In1 S1 Te1(0 1 0) surface [P2₁/c, no. 14], t_film = 10.4 Å by HSE06 hybrid DFT => IP 5.8 eV
Al1 As5 B1 Ga3 [Imm2, no. 44], Be_{Al}, 1/5 substitution by r2SCAN meta-GGA => energy of substitution 0.9 eV
GaAl7P8 [P3m1], neutral P vacancy (site 4 of 8), 64-atom cell by WC (remark: doubtful: the moment doesn't fit the electron count, so bands are partly filled on this k-mesh) => total magnetization of the cell 0.556 μ_B, maximum site-projected spin moment 0.035 μ_B
AlGa3Te2SSe [Cm] by rev-vdW-DF2 => enthalpy of mixing ΔH_mix from the P3m1 end members AlGa₃Te₃Se and AlGa₃S₃Se 20.15 meV atom⁻¹